First-principles data

Formula	Symmetry	Theory	Volume [Å³ per atom]
GeNH6F	R3m, No. 160	HSE06+D3	10.4